Calculations on As$_{S}$ (next to 1 Cd and 3 Hg) in ordered Cd$_{0.5}$Hg$_{0.5}$S (R3m, No. 160) (1 out of 14) with DFT (PBE) yield a computed energy gap between occupied and unoccupied states of 0.000 eV.
With HSE06 hybrid DFT, we obtain for neutral Ge$_{i}$ in ordered Ge$_{0.8}$Si$_{0.2}$ (Imm2, No. 44) (30-atom supercell) (remark: doubtful: the step to a band edge, which was taken from another method's bands, may not hold here) a computed energy gap between occupied and unoccupied states of 0.081 eV.
Calculations on neutral V$_{Sn}$ in ordered Sn$_{0.125}$Ge$_{0.75}$Si$_{0.125}$ (P3m1, No. 156) (32-atom supercell) with DFT (PBE) yield a computed energy gap between occupied and unoccupied states of 0.000 eV.
With optB86b-vdW, we obtain for neutral V$_{Mo}$ (site 2 of 4) in ordered MoS$_{1.75}$Se$_{0.25}$ (Pm, No. 6) (24-atom supercell) a computed energy gap between occupied and unoccupied states of 0.000 eV.
Calculations on neutral V$_{O}$ (4-fold site) in Na$_3$BiO$_4$ (P2/c, No. 13) (32-atom supercell) with HSE06+D3(BJ) yield a computed energy gap between occupied and unoccupied states of 1.501 eV.
With r2SCAN+D3(BJ)-ATM, we obtain for P$_{S}$ (site 1 of 4) in WSSe (P3m1, No. 156) (1 out of 16) a computed energy gap between occupied and unoccupied states of 0.000 eV.
With HSE06+D3(BJ), we obtain for neutral V$_{Cd}$ in α-CdP$_2$ (24-atom supercell) a computed energy gap between occupied and unoccupied states of 0.000 eV, a total spin moment per cell of 2 Bohr magnetons and a largest local magnetic moment (spin contribution) of 0.257 Bohr magnetons.
Calculations on gamma-InSe (R3m, No. 160) with DFT-LDA yield a computed energy gap between occupied and unoccupied states of 0.108 eV.
Calculations on ordered GaTe$_{0.5}$Se$_{0.5}$ (P$\bar{6}$m2, No. 187) with DFT-LDA yield a computed energy gap between occupied and unoccupied states of 0.021 eV.
With PBEsol0, we obtain for a neutral P vacancy (site 5 of 7) in InAl6P7 (Cm) (42-atom cell) a computed energy gap between occupied and unoccupied states of 0.000 eV and a largest local magnetic moment (spin contribution) of 0.085 Bohr magnetons.
Calculations on R8 Si with PBE0 yield a computed energy gap between occupied and unoccupied states of 0.000 eV.
With DFT (PBEsol), we obtain for C substituting for N (next to 1 Ge and 3 Zn) in ZnGeN2 (P3m1) (1 in 18) (remark: doubtful: the moment doesn't fit the electron count, so bands are partly filled on this k-mesh) a computed energy gap between occupied and unoccupied states of 0.000 eV.